Simulation summary

PBE+D3(BJ) gives Zn6Se3Te2S (P1) (remark: doubtful: it includes the strain energy of another functional's geometry) an energy of mixing from Zn2SeTe and Zn2SeS in the P2 structure of 11.82 meV/atom.